Computed values

compound, symmetry, method, remark, formation energy [eV/atom]
Pd₂AgSn intermetallic, "Fm3̄m, #225", SevenNet-0 (machine-learned potential), -, -0.39
calcium copper bismuth arsenide (Ca₂Cu₂BiAs), "P6̄m2, #187", LDA, -, -0.65
hafnium zirconium tin carbide (HfZr₂SnC₄), "P3m1, #156", PET-OMAD-S (machine-learned potential), -, 0.03
RbCa₂BO₃Br₂, "R32, #155", SevenNet-l3i5 (machine-learned potential), -, -2.48
cesium bromide (CsBr₂), "C2/m, #12", PBEsol, -, -1.41
Fe₅In intermetallic, "P3̄m1, #164", LDA, doubtful: it includes the strain energy of another functional's geometry, 0.20
RhCu2, P-3m1, PET-MAD-S 1.6 (machine-learned potential), -, 0.04
RbCdAsF₆, "P312, #149", SevenNet-0 (machine-learned potential), -, -2.24
ordered AlP₀.₈Sb₀.₂, "R3m, #160", PET-OMat-S (machine-learned potential), -, -0.48
PbCd₅Te₂S₄, "P1, #1", r²SCAN, -, -0.66
cadmium silver tin telluride (CdAg₂SnTe₄), "I4̄2m, #121", r²SCAN, -, -0.27
zirconium iridium arsenide (ZrIr₂As₂), "I4/mmm, #139", TPSS, doubtful: it includes the strain energy of another functional's geometry, -0.24
GeSi₄C₄Sn, "P3m1, #156", PBEsol, -, 0.23
Sc3SeO2, Immm, MACE-MPA-0 (machine-learned potential), -, -2.33
calcium nickel phosphide (Ca₂Ni₃P₄), "P4̄m2, #115", HSE06, doubtful: it includes the strain energy of another functional's geometry, -0.85
RuRhNiAl₃ intermetallic, "P4mm, #99", r²SCAN, -, -0.89